crystal & symmetry & method & mean atomic volume [Å³ per atom] \\
\hline
monoclinic Ba$_{2}$YZrO$_{6}$ & C2/m, #12 & r²SCAN & 15.9 \\